Calculated properties

La₂PbSiO₆ in I4/m by GGA-PBE → ρ 7.314 g/cm3, mean nearest-neighbour distance 1.999 angstrom, a-axis length 5.798 angstrom, lattice parameter c 8.228 angstrom, average nearest-neighbor distance at the 6-coordinate Si site 1.818 angstrom